[r²SCAN] Lu5Tl3 (P63/mcm): volume = 26.8 Å³/atom